## Nd(HSeO3)(SeO3)·2H2O in No. 19
r²SCAN+rVV10 results
hole mass (along c): 5.6 m_e
hole mass (along a): 6.4 m_e
hole mass (along b): 7.8 m_e

## Zn3BeO4 in No. 121
r2SCAN results
hole mass (in the ab plane): 1.7 m_e
hole mass (along c): 1.6 m_e

## barium hexagallate in No. 186
r2SCAN results
hole mass (in the ab plane): 2.9 m_e

## Bi2Cu2ZrO4Se2 in No. 139
r2SCAN results
hole mass (in the ab plane): 0.87 m_e
hole mass (along c): 0.98 m_e